Simulation summary

According to DFT-r2SCAN, PrRu2Si2 (space group I4/mmm) has a ρ(300 K) for 8 nm × 8 nm wire from r2SCAN of 19.6 micro-ohm cm. At the DFT-r2SCAN level, TmLu3Al8 (space group R3m) shows a ρ(300 K) for 8 nm × 8 nm wire from r2SCAN of 41.1 micro-ohm cm.